PET-OMat-S (machine-learned potential) run on TiCoIrCu (P4222) finished: heat of formation = -0.30 eV/atom
DFT (PBEsol) run on In₄GaAs₅ (I-4) finished: heat of formation = -0.22 eV/atom
r2SCAN meta-GGA run on PtNb₂Te₆ (C2/m) (remark: doubtful: it includes the strain energy of another functional's geometry) finished: heat of formation = -0.47 eV/atom
SevenNet-0 (machine-learned potential) run on Ir₂CuAl₄ (R-3m) finished: heat of formation = -0.71 eV/atom
r2SCAN meta-GGA run on Li3SbSSe3 (R3m) finished: heat of formation = -0.86 eV/atom
PET-OMat-S (machine-learned potential) run on germanium carbide (GeC) (P3m1) finished: heat of formation = 0.37 eV/atom
HSE06 hybrid DFT run on CrGeF₄ (C2/c) (remark: not the ground state; doubtful: it includes the strain energy of another functional's geometry) finished: heat of formation = -2.32 eV/atom
r2SCAN meta-GGA run on In₃BAs₄ (Amm2) finished: heat of formation = -0.08 eV/atom
DFT (PBEsol) run on Mn₃SnN (Cmcm) finished: heat of formation = -0.15 eV/atom
MS2 run on Ag₂ZnSnS₃Te (Cm) (remark: doubtful: it includes the strain energy of another functional's geometry) finished: heat of formation = -0.27 eV/atom
rVV10 run on SnMoS2Se2 (C2/m) finished: heat of formation = -0.40 eV/atom
MACE-MPA-0 (machine-learned potential) run on B6P3BiSb2 (P3m1) finished: heat of formation = 0.23 eV/atom
r2SCAN meta-GGA run on Zr₂Ti₂Si₃GeTe₄ (C2) (remark: doubtful: it includes the strain energy of another functional's geometry) finished: heat of formation = -0.75 eV/atom
DFT-LDA run on Hf2Ta6SiGe3 (C2) (remark: doubtful: it includes the strain energy of another functional's geometry) finished: heat of formation = -0.47 eV/atom
HSE06 hybrid DFT run on Pt₆CdAl (P4/mmm) (remark: doubtful: it includes the strain energy of another functional's geometry) finished: heat of formation = -0.56 eV/atom
r2SCAN meta-GGA run on CuAl₆Sb₂ (P-62m) finished: heat of formation = 0.15 eV/atom
DFT-LDA run on cadmium tin diphosphide (CdSnP₂) (P-4m2) (remark: doubtful: it includes the strain energy of another functional's geometry) finished: heat of formation = -0.06 eV/atom; vs experimental value: CdSnP2 (I-42d): formation enthalpy -89.8 kJ/mol, or -0.233 eV/atom
PET-OMat-S (machine-learned potential) run on KRbCd2Rh2Cl12 (C2) finished: heat of formation = -1.29 eV/atom
r2SCAN meta-GGA run on GeTl₂S₄ (C2/m) finished: heat of formation = -0.13 eV/atom
WC run on RbCd₂Zn₂As₃ (P-4m2) (remark: doubtful: it includes the strain energy of another functional's geometry) finished: heat of formation = -0.20 eV/atom
DFT (PBEsol) run on Hf2ScN (R3m) finished: heat of formation = -0.98 eV/atom
SevenNet-l3i5 (machine-learned potential) run on SnSiO₃ (Cmcm) finished: heat of formation = -1.88 eV/atom
PET-OMat-S (machine-learned potential) run on UPSe (P4/nmm) finished: heat of formation = -1.00 eV/atom
DFT-LDA run on In₂CuCrS₄ (Amm2) finished: heat of formation = -0.45 eV/atom
N12 run on BeCu₃O₄ (P-43m) finished: heat of formation = -0.93 eV/atom
r2SCAN meta-GGA run on Sc₄InSnC₂ (P-6m2) finished: heat of formation = -0.78 eV/atom
PET-OMAD-S (machine-learned potential) run on Pb₂SiGe₂ (Cm) finished: heat of formation = 0.26 eV/atom
DFT (PBEsol) run on WCo₃ (R-3m) finished: heat of formation = -0.12 eV/atom
rVV10 run on MgCo4In3 (P4/mmm) finished: heat of formation = 0.13 eV/atom
optB88-vdW run on MoPdSe₄ (P2₁/c) (remark: doubtful: it includes the strain energy of another functional's geometry) finished: heat of formation = -0.28 eV/atom
HSE06 hybrid DFT run on SbSc₃S₄Te₂ (Cm) finished: heat of formation = -1.29 eV/atom
MS-B86bl run on Ru5Co3 (Im-3m) (remark: doubtful: it includes the strain energy of another functional's geometry) finished: heat of formation = 0.37 eV/atom